DFT results

crystal  space group  functional  computed band-gap energy [eV]
Zr<sub>2</sub>PbBaO<sub>6</sub>  R3, #146  HSE06  4.86
potassium metatitanate  Cmcm, #63  HSE06  5.18